Within DFT-r2SCAN, BaMgPd$_2$Zn$_2$ in P$\bar{3}$m1, No. 164 is found to have a volume-normalized absorption cross section of a small nanosphere in water (400–700 nm) of 31 μm²/μm³ and a volume-normalized absorption cross section of a small nanosphere in water (700–1350 nm) of 3.5 μm²/μm³.
Within r²SCAN+U+rVV10, Sr$_2$CuO$_2$IBr in I4mm, No. 107 is found to have a Cu 3d PDOS per atom integrated over occupied states of 9.3, a DOS-weighted average of E − E$_{VBM}$ over occupied Cu 3d states of -3.60 eV, an O 2p PDOS per atom integrated over occupied states of 5.3, a DOS-weighted average of E − E$_{VBM}$ over occupied O 2p states of -2.08 eV, an I 5p PDOS per atom integrated over occupied states of 5.7 and a DOS-weighted average of E − E$_{VBM}$ over occupied I 5p states of -1.30 eV.